Computed values

Formula; Symmetry; Case; Method; Remark; Result
CaRh2Ge2; I4/mmm; calcium-site hafnium (HfCa), 1 of 5 replaced; HSE06; -; density of states within about 0.4 eV of the Fermi level 0.289 states/eV per atom
Co2NiAl5; R-3m; cobalt-site copper (CuCo), 25% Cu-doped; r2SCAN; -; "lattice constant a 2.723 Å; lattice constant c 51.50 Å; mean distance from the doped site to its 12 nearest neighbours 2.628 Å; change in volume per atom 0.374 %"
LaScIn; P4/nmm; (001) surface, 7.8 Å film; PBEsol+SOC; -; calculated band gap 0.0 eV
Ti2VSi6; C222; -; r2SCAN; -; "lattice constant a 4.636 Å; lattice constant b 8.078 Å; lattice constant c 6.468 Å"
LuZrCoNiAl; Pmm2; -; PBEsol; -; formation energy -0.5 eV/atom
Pt5Se7Te3; Cm; sheet, 2 ML; LDA; -; density of states within about 0.2 eV of the Fermi level 0.181 states/eV per atom
Ca3La4; I4/mmm; -; BLYP; -; volume 41 Å³/atom
PtAg3; Pm-3m; platinum-site nickel (NiPt), 1 of 8 replaced; PBEsol+DMFT; -; "largest lasting moment of a d shell in the paramagnet 0.819 μB; largest instantaneous moment of a d shell 1.023 μB"
Ca3Pt2Ni7; R-3m; neutral nickel vacancy defect (VNi) (7-fold site), 36-site supercell, all Δμ = 0 relative to the elemental phases; PBEsol; -; formation energy 1.3 eV
Sr2In; P31m; indium-site mercury (HgIn) (6-fold site), 1 of 9 replaced; OFR2; -; density of states within about 0.4 eV of the Fermi level 0.937 states/eV per atom
Zr2PdAl; P4/mmm; -; PBEsol; -; "density of states within about 0.2 eV of the Fermi level 0.674 states/eV per atom; shear modulus (Hill average) 56.45 GPa; Young's modulus (Hill average) 147.4 GPa; elastic constant C11 174.2 GPa; elastic constant C12 85.51 GPa; elastic constant C13 106.9 GPa"
In3Ga3PSb5; Pmm2; -; HSE06; -; density of states within about 0.4 eV of the Fermi level 0.020 states/eV per atom
In2GaBP4; Pm; neutral antisite gallium on the indium sublattice (GaIn) (site 1 of 2), 32-site supercell, all Δμ = 0 relative to the elemental phases; SevenNet-l3i5 (machine-learned potential); -; formation energy -0.6 eV
HfS3; P2_1/m; sulfur-site cobalt (CoS) (site 1 of 3), 1 of 24 replaced; rVV10; -; "net spin moment of the cell 1 μB; largest spin moment on one atom 1.056 μB"
CdHgTe2; P2_1/c; sheet, 2 ML; HSE06+D3(BJ); -; ionization energy 5.7 eV
stannite-type Cu2HgSiTe4; -; copper-site gallium (GaCu), 1 of 8 replaced; r2SCAN; -; "lattice constant a 6.253 Å; lattice constant c 11.78 Å; mean distance from the doped site to its 4 nearest neighbours 2.784 Å; change in volume per atom 2.795 %"
W2Pt4Ni3; C2/m; -; HSE06; -; density of states within about 0.2 eV of the Fermi level 0.348 states/eV per atom
WMoSSe3; P2/m; selenium-site bismuth (BiSe) (site 3 of 3), 1 of 12 replaced; r2SCAN+D3(BJ); -; "lattice constant a 5.664 Å; lattice constant b 3.273 Å; lattice constant c 13.12 Å; mean distance from the doped site to its 3 nearest neighbours 2.858 Å; change in volume per atom 2.081 %"
Hf2Ge; I4/mcm; germanium-site gold (AuGe), 1 of 8 replaced; r2SCAN; -; density of states within about 0.4 eV of the Fermi level 0.553 states/eV per atom
CrB-type ZrAl; Cmcm; Ta substituting for Zr, 1 in 12; r2SCAN; -; density of states within about 0.4 eV of the Fermi level 0.630 states/eV per atom
hexagonal Gd2O3; -; gadolinium-site zirconium (ZrGd), 1 of 12 replaced; r2SCAN; doubtful; "net spin moment of the cell 76.2 μB; largest spin moment on one atom 6.727 μB"
AgCu2MnSe4; I-42m; -; SevenNet-0 (machine-learned potential); -; formation energy -0.2 eV/atom
NbSi4C5; I-4m2; neutral silicon vacancy defect (VSi) (site 2 of 2), 50-atom supercell; r2SCAN; -; density of states within about 0.4 eV of the Fermi level 0.222 states/eV per atom
cubic perovskite SrSiO3; -; silicon-site tellurium (TeSi), 1 of 8 replaced; r2SCAN; -; "lattice constant a 3.742 Å; mean distance from the doped site to its 6 nearest neighbours 2.063 Å; change in volume per atom 7.035 %"